interfacial In in the Cu(111)/SiO2(0001) coincidence interface (crystalline SiO2, α-quartz structure, O-terminated) (one solute atom per 0.66 nm², matched at 4:1 surface cells, rotated by 0°, SiO2 strained by 2.8% and 2.8%) was studied in r2SCAN meta-GGA (remark: this method missed its lab check; an idealized interface, with no sites tried inside the SiO2; the conductor would break within itself first; the bare oxygen-rich face may have a lower form), where its ΔW_sep per solute atom (Rice-Wang), solute on the Cu fracture surface, negative for embrittlement equals -0.53 eV and its change in work of separation per area for cleavage that leaves the solute on copper equals -0.13 J/m².
Within r2SCAN meta-GGA, an O atom (bonded to 2 In and 1 Zn; 3.58 Å from the defect) at interstitial H (charge -1; as a hydroxyl; nearest metals In at 2.6 Å, Ga at 2.6 Å, Ga at 3.1 Å, In at 3.3 Å and Ga at 3.4 Å) in a-InGaZnO4 at a low density of 5.53 g/cm³ (remark: not checked against measurements; a learned potential made the glass; metals trap two of the electrons, and in HSE06 such forms are almost never as stable as charge +1; without the cell's charged background, about 0.2 eV higher per unit of positive charge; with the core hole its sign may differ) is found to have an O 1s XPS binding energy shift (initial-state approximation) referenced to the mean of all O sites in the defect-free film of -0.20 eV and an initial-state chemical shift of the O 1s XPS binding energy from the same atom's defect-free value of 0.17 eV.